HSEsol predicts that zincite (zinc oxide) has a calculated bandgap energy of 2.29 eV. Measurements on ZnO (P63mc) find a band gap of 3.3 eV (adamantine, 300 K). HSE06@PBE predicts that monoclinic Ga₂Al₆P₇N (Cm, #8) (shear strain of +1.5% between the [001] and [010] directions) has a calculated bandgap energy of 1.32 eV.